Computed values

crystal  system  method  remark  Ga 1s XPS binding energy shift (initial-state approximation) referenced to the mean of all Ga sites in the defect-free film [eV]  Ga 1s binding energy shift without final-state effects, relative to the same atom in the absence of the defect [eV]
amorphous In-Ga-Zn oxide (In:Ga:Zn = 1:3:2)  Ga atom (bonded to 4 O; 3.16 Å from the defect) at an O vacancy holding one H (charge +1; as H on metal; the missing O was bonded to 2 In and 1 Ga; nearest metals Ga at 1.8 Å, In at 2.1 Å, In at 2.2 Å, Ga at 3.1 Å and Ga at 3.2 Å)  r2SCAN meta-GGA  not checked against measurements; a learned potential made the glass; without the cell's charged background, about 0.2 eV higher per unit of positive charge; with the core hole its sign may differ  -0.38  0.14
InGaZnO₄ (amorphous, quench rate = 270 K/ps)  Ga atom (bonded to 4 O; 2.50 Å from the defect) at interstitial H (charge -1; as H on metal; nearest metals Ga at 1.7 Å, Ga at 1.8 Å, Ga at 2.5 Å, In at 2.8 Å and Ga at 3.2 Å)  r2SCAN meta-GGA  not checked against measurements; a learned potential made the glass; usually not the lowest form at this charge; includes a lasting rearrangement of the glass; without the cell's charged background, about 0.2 eV higher per unit of positive charge; with the core hole its sign may differ  0.31  0.31
amorphous Ga2O3  Ga atom (bonded to 4 O; 3.21 Å from the defect) at an O vacancy holding one H (charge -1; as H on metal; the missing O was bonded to 3 Ga; nearest metals Ga at 1.6 Å, Ga at 1.9 Å, Ga at 2.4 Å, Ga at 3.2 Å and Ga at 3.5 Å)  r2SCAN meta-GGA  not checked against measurements; a learned potential made the glass; metals trap two of the electrons, and in HSE06 such forms are almost never as stable as charge +1; without the cell's charged background, about 0.2 eV higher per unit of positive charge; with the core hole its sign may differ  -0.05  0.06
amorphous In-Ga-Zn oxide (In:Ga:Zn = 4:2:3)  Ga atom (neighbours O at 1.82, 1.89, 1.94 and 2.19 Å; H at 1.68 Å; nearest metal Zn at 3.03 Å; 1.68 Å from the defect) at an O vacancy holding one H (charge -1; as H on metal; the missing O was bonded to 2 In and 1 Ga; nearest metals Ga at 1.7 Å, In at 2.1 Å, Zn at 2.7 Å, In at 3.4 Å and Zn at 3.5 Å)  r2SCAN meta-GGA  not checked against measurements; a learned potential made the glass; it may ionize in a larger cell; metals trap two of the electrons, and in HSE06 such forms are almost never as stable as charge +1; includes a lasting rearrangement of the glass; without the cell's charged background, about 0.2 eV higher per unit of positive charge; with the core hole its sign may differ  0.29  0.29
amorphous oxide of Ga and Zn in the atomic ratio 5:1  Ga atom (bonded to 4 O; 3.31 Å from the defect) at interstitial H (charge -1; as H on metal; nearest metals Ga at 1.6 Å, Ga at 2.5 Å, Ga at 2.8 Å, Ga at 3.0 Å and Ga at 3.3 Å)  r2SCAN meta-GGA  not checked against measurements; a learned potential made the glass; usually not the lowest form at this charge; without the cell's charged background, about 0.2 eV higher per unit of positive charge; with the core hole its sign may differ  -0.54  -0.16
amorphous In-Ga-Zn oxide (In:Ga:Zn = 1:4:1)  Ga atom (neighbours O at 1.83, 1.86 and 1.89 Å; H at 1.56 Å; nearest metal Zn at 2.99 Å; 1.56 Å from the defect) at interstitial H (charge -1; as H on metal; nearest metals Ga at 1.6 Å, Ga at 2.5 Å, In at 2.7 Å, Ga at 2.9 Å and Ga at 3.4 Å)  r2SCAN meta-GGA  not checked against measurements; a learned potential made the glass; usually not the lowest form at this charge; without the cell's charged background, about 0.2 eV higher per unit of positive charge; with the core hole its sign may differ  -0.27  0.01
amorphous In-Ga oxide (In:Ga = 1:5)  Ga atom (bonded to 4 O; 3.77 Å from the defect) at an O vacancy (charge +2; the missing O was bonded to 3 Ga; nearest metals Ga at 2.0 Å, Ga at 2.1 Å, Ga at 2.5 Å, In at 3.0 Å and Ga at 3.3 Å)  r2SCAN meta-GGA  not checked against measurements; a learned potential made the glass; without the cell's charged background, about 0.2 eV higher per unit of positive charge; with the core hole its sign may differ  0.05  0.15
amorphous In-Ga-Zn oxide (In:Ga:Zn = 1:2:1)  Ga atom (bonded to 5 O; to 4 O without the defect; 2.58 Å from the defect) at interstitial H (charge -1; as a hydroxyl; nearest metals Ga at 2.5 Å, Ga at 2.6 Å, Zn at 2.6 Å, In at 2.8 Å and Ga at 2.8 Å)  r2SCAN meta-GGA  not checked against measurements; a learned potential made the glass; it may ionize in a larger cell; metals trap two of the electrons, and in HSE06 such forms are almost never as stable as charge +1; without the cell's charged background, about 0.2 eV higher per unit of positive charge; with the core hole its sign may differ  -0.13  0.05
amorphous In-Ga-Zn oxide (In:Ga:Zn = 2:3:1)  Ga atom (bonded to 4 O; to 5 O without the defect; 1.99 Å from the defect) at an O vacancy (charge 0; the missing O was bonded to 1 In and 3 Ga; nearest metals In at 1.8 Å, Ga at 2.0 Å, Ga at 2.3 Å, Ga at 2.3 Å and Zn at 3.5 Å)  r2SCAN meta-GGA  not checked against measurements; a learned potential made the glass; with the core hole its sign may differ  0.34  0.42